Cr3Si-type Ti₃Pt
functional: r2SCAN meta-GGA
wavelength (dip in reflectance): 400 nm
reflectance (dip in reflectance): 41 %

Mn₂CoIr [I4̄m2]
functional: r2SCAN meta-GGA
wavelength (dip in reflectance): 570 nm
reflectance (dip in reflectance): 53 %